Simulation summary

* perovskite BaTiO3:Sr,Hf (1 Sr_Ba + 1 Hf_Ti per 8 f.u.), SQS, no configurational averaging, zero stress, space group: R3m: HSE06 on r²SCAN+rVV10 geometries (remark: not checked against measurements) calculated VBM–CBM gap 3.96 eV
* single hydrogen atom substituted into the iridium lattice 3.8 Å beneath the (100) face, H in a side position in the vacancy, including vacancy formation: r²SCAN+rVV10 on rescaled rev-vdW-DF2 geometries (remark: the same calculation in rev-vdW-DF2 missed its lab check on pure metals; the real surface reconstructs, unlike this one) E_f(H_Ir) with μ_H = ½ E(H2, g) and μ_Ir from bulk Ir 2.00 eV
* Ga2O3 in the amorphous phase, Ga atom (bonded to 5 O; 3.70 Å from the defect) at an O vacancy holding one H (charge +1; as H on metal; the missing O was bonded to 3 Ga; nearest metals Ga at 1.9 Å, Ga at 2.2 Å, Ga at 2.6 Å, Ga at 2.7 Å and Ga at 2.9 Å): r2SCAN meta-GGA (remark: not checked against measurements; a learned potential made the glass; without the cell's charged background, about 0.2 eV higher per unit of positive charge; with the core hole its sign may differ) ΔEB(Ga 1s, initial state) with respect to the pristine-film Ga average 0.02 eV, ΔEB(Ga 1s, initial state) with respect to the same site in the defect-free cell -0.02 eV
* gas-phase dissociation GaMe3(py) → GaMe2(py) + CH3, py: pyridine: r²SCAN-D4//ωB97X-D3(BJ) (remark: not checked against measurements) BDE(0 K) 2.73 eV